First-principles data

Q: What does optB86b-vdW give for a bilayer of ZrSSe (S-Zr-Se from the bottom) on GaSe midway between AbbA BcA and AbbA CaB stacking (stacking written from the bottom layer up, anion sites capitalized, lattice mismatch fully accommodated by strain) (remark: not checked against measurements; sensitive to the choice of valence shells)?
A: The total-energy difference E_tot − E_tot(AbbA BcA) is 20.07 meV per unit cell and the vertical separation between the closest atomic planes of neighboring layers is 3.203 Å.